DFT results

crystal, symmetry, method, remark, compression modulus [GPa]
monoclinic Pb2MgSnTe4, #10, PET-OMAD-S (machine-learned potential), -, 44
CaLa2YRu, P4/mmm, PBEsol, -, 45
Co3Pt6Ni2Pd, P-1, PBEsol, -, 252
trigonal YTlGeI6, #149, LDA, -, 21
YN, P63/mmc, PBEsol, -, 138
rhombohedral Pt3Sn2S2, #166, PET-OMat-S (machine-learned potential), doubtful: the cell is unstable against strain in DFT, 73
tetragonal LuTi2Al4, #139, PET-OMAD-S (machine-learned potential), -, 89
cubic Ag4Cu4BiSb3, #215, HSE06, -, 77